compound & symmetry & system & method & result \\
\hline
SrAu2MgSn & I-4m2 & - & PET-MAD-S 1.6 (machine-learned potential) & lowest q = 0 optical phonon frequency ν_opt (minus sign if imaginary) 60.63 cm-1 \\
LuHAt₂ & P6₃/mmc & - & rVV10 & C33 39.89 GPa; C44 6.67 GPa; Hill-averaged Poisson ratio 0.290 \\
Hf2SnSSe5 & Cm & +3% uniaxial strain along [010] & rVV10 & lowest q = 0 optical phonon frequency ν_opt (minus sign if imaginary) 37.86 cm-1 \\
Ca₂In₃GaTe₈ & Pm & (010)-plane biaxial strain: +2.4% & DFT-HSE06 & distance from calcium to the furthest atom in its first coordination sphere 3.691 Å; ε⊥ (normal to the (010) plane) -1.169 % \\